[DFT (LDA)] orthorhombic Sc₄GeTe₃ (Cmmm), As incorporated on the Ge sublattice, 1-in-4 replacement: D(E) averaged from about 0.4 eV below to about 0.4 eV above EF = 0.540 states/eV per atom
[HSE12s] TiTa2W3 (P4/mmm): D(E) averaged from about 0.4 eV below to about 0.4 eV above EF = 0.921 states/eV per atom